First-principles data

rhombohedral Mg2Ni3P (No. 166) by r2SCAN meta-GGA -> Ni d-band centre (occupied states only) -2.27 eV